Simulation summary

r2SCAN+rVV10 predicts that LaRh$_2$(100) on a Sb$_2$Te(0001) substrate has a W$_{sep}$ of 2.11 J m-2, a shortest interatomic distance across the interface of 2.54 angstrom and a Φ(film) − Φ(substrate) of -0.432 eV.
r²SCAN gives Mg$_3$MoO$_6$ (space group R$\bar{3}$) an elastic shear modulus of 72 GPa and a modulus of elasticity in tension of 185 GPa.
r2SCAN+rVV10 with HSE06 band edges gives a NbTe$_4$(100) contact on monoclinic HfO$_2$(11$\bar{1}$) (remark: this method failed a lab check: a barrier's change between two metals on one substrate) an electron barrier height of 3.17 eV and a hole barrier height of 2.49 eV.
r2SCAN+rVV10 gives YSb(100) on an Au(100) substrate a W$_{sep}$ of 1.74 J m-2, a shortest interatomic distance across the interface of 2.65 angstrom and a Φ(film) − Φ(substrate) of -1.05 eV.
r2SCAN+rVV10 gives R-3c AlF3(01-12) on I4/mmm SrO2(001) a W$_{sep}$ of 0.357 J m-2, a shortest interatomic distance across the interface of 2.52 angstrom and an interface dipole of -0.0770 eV.
r²SCAN gives an Al$_3$Hf electrode on a-Al$_2$O$_3$ (remark: a learned potential made the glass; this method failed a lab check: effective work function on HfO₂) a metal gate effective work function of 3.64 eV.
r²SCAN predicts that a Co$_3$Nb electrode on a-SiO$_2$ (remark: a learned potential made the glass) has a metal gate effective work function of 4.12 eV, a metal work function after separation from the dielectric of 4.16 eV and an unrelaxed interfacial separation energy per unit area of 1.25 J m-2.
r2SCAN+rVV10 predicts that Rb$_2$PbCl$_6$(110) on a GeS(001) substrate has a W$_{sep}$ of 0.415 J m-2, a shortest interatomic distance across the interface of 2.24 angstrom and an interface dipole of 0.976 eV.
r2SCAN+rVV10 gives Fm-3m Ca(111) on R-3m Bi2Te2Se(0001) a shortest interatomic distance across the interface of 2.92 angstrom and an interface dipole of -1.02 eV.
r2SCAN+rVV10 predicts that P-3m1 Sb2Te(0001) on P63/m Si3N4(10-10) (remark: this method failed a lab check: work of separation) has a W$_{sep}$ of 1.07 J m-2.
r2SCAN+rVV10 gives R-3 ZnTiO3(10-14) on Pm-3m BaSnO3(110) a W$_{sep}$ of 1.78 J m-2, a shortest interatomic distance across the interface of 1.81 angstrom and an interface dipole of 0.425 eV.
r2SCAN+rVV10 gives Fm-3m NaBr(110) on Cm InGa3N4(010) [wurtzite (11-20)] a W$_{sep}$ of 0.623 J m-2, a shortest interatomic distance across the interface of 2.29 angstrom and an interface dipole of -1.06 eV.